Q: What does LAK give for ordered CdSe0.125Te0.875 (Pmm2)?
A: The reciprocal of the direction-averaged inverse hole effective mass is 0.269 m₀.

Q: What does DFT (PBEsol) give for LiAgIn2Se4 (I-4)?
A: The reciprocal of the direction-averaged inverse hole effective mass is 0.377 m₀, the modulus of rigidity (Hill average) is 13.63 GPa, the Hill-averaged Young's modulus is 36.83 GPa, the single-crystal elastic constant C11 is 51.19 GPa and the single-crystal elastic constant C12 is 35.12 GPa.

Task: estimate the r2SCAN meta-GGA result for Mg2SiO4 (P-3m1) (-2.4% biaxial strain in the (0001) plane).
Answer: reciprocal of the direction-averaged inverse hole effective mass 3.586 m₀, strain-induced change in total energy 10.50 meV atom⁻¹ and average in-plane normal stress (+ tensile, − compressive) -6.776 GPa

Task: estimate the DFT (PBEsol) result for Pb2OPo (P4/nmm).
Answer: reciprocal of the direction-averaged inverse hole effective mass 0.178 m₀

Q: What does HSE06 hybrid DFT give for KClF6 (R-3m) ((11-20) plane strained biaxially by -0.8%) (remark: doubtful)?
A: The reciprocal of the direction-averaged inverse hole effective mass is 4.421 m₀.

Q: What does r2SCAN meta-GGA give for ScHfNO2 (I212121) (+1% biaxial strain in the (001) plane)?
A: The reciprocal of the direction-averaged inverse hole effective mass is 0.960 m₀, the strain-induced change in total energy is 3.062 meV atom⁻¹ and the average in-plane normal stress (+ tensile, − compressive) is 4.240 GPa.

Q: What does r2SCAN meta-GGA give for MgPb4Zn2Te7 (Imm2)?
A: The reciprocal of the direction-averaged inverse hole effective mass is 0.595 m₀.

Task: estimate the r2SCAN meta-GGA result for CdSbO2Cl (C2/m) (remark: doubtful).
Answer: reciprocal of the direction-averaged inverse hole effective mass 1.833 m₀

Task: estimate the r2SCAN meta-GGA result for Ba3As2N (P-62m) (remark: doubtful).
Answer: reciprocal of the direction-averaged inverse hole effective mass 2.108 m₀

Q: What does DFT-LDA give for In3Ga4P6As (R3m) (+3% biaxial strain in the (0001) plane)?
A: The reciprocal of the direction-averaged inverse hole effective mass is 0.345 m₀.

Q: What does rSCAN give for Mn3WO6 (R-3) (-1.5% strain along [11-20], no Poisson relaxation) (remark: not the ground state; doubtful)?
A: The reciprocal of the direction-averaged inverse hole effective mass is 2.214 m₀.

Task: estimate the HSE06 hybrid DFT result for Li3NbS2Se2 (Cmm2) ((100) plane strained biaxially by +0.8%) (remark: doubtful).
Answer: reciprocal of the direction-averaged inverse hole effective mass 1.780 m₀